Simulation summary

* 3C-SiC (F-43m), B on Si's site next to B on Si's site, 3C polytype, charge -1, spin 1/2, about Cs symmetry, nucleus: C with 1 B at 1.67 Å and 2 Si at 1.87 Å, with the most spin: DD-PBE0 on HSE06 geometries isotropic HFCC for ¹³C 63.5 MHz, axial component b of the carbon-13 hyperfine tensor (A∥ = a + 2b) 51.7 MHz, Voronoi spin population of the atom 0.573 electrons
* C (Fd-3m), S on C's site next to S on C's site, charge -1, spin 1/2, about Cs symmetry, nucleus: C with 2 C at 1.48 Å and 2 S at 1.66 to 1.92 Å, 1.66 Å from the atom with the most spin, mean of 2 alike: DD-PBE0 on HSE06 geometries isotropic HFCC for ¹³C 20.2 MHz, axial component b of the carbon-13 hyperfine tensor (A∥ = a + 2b) 11.1 MHz, Voronoi spin population of the atom 0.098 electrons
* ordered Hf0.5Zr0.5O2 (No. 7), tantalum-carbon pair (TaHf–CO), polar orthorhombic phase, Hf and Zr in alternate (001) planes, charge 0, spin 1/2, on the O site with 2 Hf and 1 Zr at a mean 2.11 Å, about C1 symmetry, nucleus: C with 1 Ta at 1.97 Å, 1 Hf at 2.23 Å and 1 Zr at 2.26 Å, part of the defect and with the most spin: HSE06 hybrid DFT (remark: this charge is never the stable one) isotropic HFCC for ¹³C 33.1 MHz, axial component b of the carbon-13 hyperfine tensor (A∥ = a + 2b) 53.6 MHz, Voronoi spin population of the atom 0.676 electrons, s-orbital spin population in the atom's PAW sphere 0.016 electrons, p contribution to the site's PAW-sphere spin magnetisation 0.312 electrons